First-principles data

formula  functional  Ru-P distance in the transition state (breaking bond) [Å]  magnitude of the transition state's imaginary frequency (rigid slab) [cm-1]  net Bader charge on the adsorbate in the transition state [e]  zero-point correction to the forward barrier [eV]
the reaction Ru(PF2)2(PF3)2* → Ru(PF2)2(PF3)* + PF3* on Ru(0001)  rev-vdW-DF2  2.90  94  -0.44  -0.03